Calculated properties

r2SCAN+rVV10 run on methylated amorphous SiO2 (a model of SiOCH), with 2.8 Si-CH3 and 1.4 OH per nm², reaction O-H* + SiPh(OMe)3 → O-SiPh(OMe)2* + MeOH (SiPh(OMe)3 = trimethoxy(phenyl)silane), 1.45 nm² cell (remark: one patch of a glass that a learned potential made; the slab may have a lower form) finished: Bader net atomic charge of the reacting H at the saddle point = 0.65 e, Bader net atomic charge of the reacting Si at the saddle point = 3.21 e